Computed values

PET-OMat-S (machine-learned potential) gives the (010) NbMo surface (Cmmm, No. 65) (4.5 Å film) a surface energy γ of 2.4 J/m^2.